Calculated properties

| formula | space group | case | functional | result |
|---|---|---|---|---|
| orthorhombic Cd$_{4}$HgS$_{4}$Te | Imm2 | - | HSEsol | calculated E$_{g}$^dir 0.977 eV |
| NiO | R-3m | Ca substituting for Ni, 1 in 14 | PBEsol | lattice constant a 2.946 Å; lattice constant c 7.188 Å; average distance from the impurity site to the 6 nearest atoms 2.238 Å; relative change in mean atomic volume 2.982 % |